Calculated properties

Compound & System & Theory & Remark & Result \\
\hline
gallium nitride (GaN) & $\mathrm{Ru_{Ga}}$ center, charge 0, spin 1/2, about Cs symmetry & PBEsol on HSE06 geometries & - & net spin on all the Ga atoms 0.11 electrons; net spin on all the N atoms 0.29 electrons; net spin on all the Ru atoms 0.60 electrons \\
monoclinic Ga$_2$O$_3$ & $\mathrm{In_{Ga}}$–$\mathrm{v_{O}}$ pair, charge +1, spin 1/2, on the Ga site with 4 O at a mean 1.84 Å and the O site with 3 Ga at a mean 1.91 Å, about Cs symmetry & HSE06 & this charge is never the stable one & net spin on all the Ga atoms 0.17 electrons; net spin on all the In atoms 0.44 electrons; net spin on all the O atoms 0.39 electrons \\
gallium phosphide (GaP) & $\mathrm{Te_{P}}$–$\mathrm{v_{Ga}}$ pair, charge +1, spin 3/2, about C3v symmetry & r²SCAN on HSE06 geometries & the ground state is unsure & net spin on all the Ga atoms 0.25 electrons; net spin on all the P atoms 2.60 electrons; net spin on all the Te atoms 0.15 electrons \\